Simulation summary

HSE06 on r2SCAN geometries (VASP) run on SiC (silicon carbide) in P63mc, hexagonal, germanium occupying the carbon site at a single Shockley fault with (3,1) stacking on the (0001) plane, 4H, Zhdanov notation read toward the Si face, charge state 0, relative to the same defect on the bulk cubic site (remark: not checked against measurements) finished: site energy (0.9 Å from the fault's middle towards the cation face, in cubic stacking) = 0.009 eV, site energy (1.6 Å from the fault's middle towards the anion face, in cubic stacking) = 0.015 eV, site energy (3.5 Å from the fault's middle towards the cation face, in hexagonal stacking) = -0.001 eV